Calculated properties

compound; case; functional; isotropic part of the nitrogen-14 hyperfine tensor [MHz]; ¹⁴N anisotropic hyperfine constant b (A∥ = a + 2b) [MHz]; ¹⁴N nuclear quadrupole coupling constant [MHz]; EFG asymmetry (Vxx − Vyy)/Vzz; Voronoi atomic spin population ρ [electrons]; s-orbital spin population in the atom's PAW sphere [electrons]
AlN; C_{N}–Li_{Al}, charge -2, spin 1/2, about C3v symmetry, nucleus: N with 4 Al at 1.87 to 1.94 Å, 2.95 Å from the atom with the most spin, mean of 3 alike; DFT-HSE06; 8.12; 1.83; 0.15; 0.74; 0.034; 0.003